Calculated properties

Sn2WZrS4 (space group P-6m2, #187) ((0001) biaxial strain, ε = +0.75%) was studied in rev-vdW-DF2, where its near-Fermi-level density of states (DOS, window half-width ≈ 0.2 eV) equals 0.321 states/eV per atom, its E_strained − E_unstrained equals 1.192 meV per atom and its mean in-plane normal stress in the tension-positive convention equals 1.278 GPa.
Within MACE-MPA-0 (machine-learned potential), AlAg5Sc2 (space group R-3m, #166) (-3% [11-20] uniaxial strain, lateral dimensions fixed) is found to have an E_strained − E_unstrained of 7.424 meV per atom and a σ (uniaxial, tension positive) of -4.497 GPa.
Within r²SCAN, SrGeTi2O6 (space group P4mm, #99) (remark: doubtful: it includes the strain energy of another functional's geometry) is found to have an enthalpy of formation of -2.93 eV per atom.
Within LDA, Cu3Au-type Pt3Mn (at 1.5 GPa) is found to have a near-Fermi-level density of states (DOS, window half-width ≈ 0.2 eV) of 0.906 states/eV per atom, an average band velocity magnitude at EF of 3.728 10⁵ m/s, a spin polarisation near the Fermi level of 31.87 % and a max. atomic spin moment ms of 3.665 μB. When Pt3Mn (Cu3Au type, Pm-3m) at ambient pressure is measured, the ordered moment is 3.6 μB (for Mn, 77 K, atomically ordered).
ordered HgSe0.75Te0.25 (space group Pmm2, #25) was studied in LDA, where its enthalpy of formation equals -0.18 eV per atom.
Within PET-OMAD-S (machine-learned potential), TiWO5 (space group Pmn21) (-2.4% biaxial strain in the (001) plane) is found to have an E_strained − E_unstrained of 13.31 meV per atom and a mean in-plane normal stress in the tension-positive convention of -6.953 GPa.
Within r²SCAN, NbSiC2 (space group Pm, #6) (ε_biax = +3.6% in the (001) plane, all other strains zero) is found to have a near-Fermi-level density of states (DOS, window half-width ≈ 0.4 eV) of 0.317 states/eV per atom, an E_strained − E_unstrained of 41.12 meV per atom and a mean in-plane normal stress in the tension-positive convention of 14.40 GPa.
NbZrN2 (space group R-3m, #166) was studied in PBE, where its V/N equals 11.4 Å³ per atom.
Within SevenNet-l3i5 (machine-learned potential), PbCdTe2 (space group R3m) is found to have an elastic stiffness c11 of 34.71 GPa, an elastic stiffness c12 of 22.17 GPa, an elastic stiffness c13 of 21.13 GPa, an elastic stiffness c33 of 43.95 GPa and an elastic stiffness c44 of 0.21 GPa.
GeHf3O8 (space group R3m, #160) was studied in PBE, where its theoretical energy band gap equals 4.53 eV.
ZrAs (space group Fm-3m) was studied in SevenNet-l3i5 (machine-learned potential), where its bulk elastic modulus equals 123 GPa.
Al4GaInN6 (space group Cm, #8) was studied in r²SCAN (remark: doubtful: it includes the strain energy of another functional's geometry), where its enthalpy of formation equals -1.21 eV per atom.
Within PBEsol, an ultrathin sheet of PtHfS2Se2 (in-plane εxx = εyy = +0.8%) is found to have a theoretical minimum direct band gap of 0.957 eV.
Within LDA, SnSi3Ge4 (space group Pmm2) (+2% biaxial strain in the (001) plane) is found to have a lowest q = 0 optical phonon frequency ν_opt (minus sign if imaginary) of 59.31 cm^-1.
PtSnSe4 (space group P-3m1, #164) was studied in PBE+D3(BJ), where its enthalpy of formation equals -0.36 eV per atom.
Within PBE, Bi2Pt3Se2 (space group I2_13, #199) (+2% axial strain in the [110] direction) is found to have a ρ of 11.77 g/cc, a mean nearest-neighbor separation of 2.569 Å, a shortest Pt–X distance (X in the first shell) of 2.461 Å, a longest center-to-vertex distance in the Pt coordination polyhedron of 2.471 Å and an average transverse strain of -0.829 %.